First-principles data

HSE06 hybrid DFT gives a neutral vacancy on the oxygen sublattice in Y3GaO6 (Cmc2_1) (O-rich conditions) a formation energy E_f of 4.8 eV.
r2SCAN+rVV10 predicts that a SrBi2(010) slab (Cmcm) has a workfunction of 3.3 eV.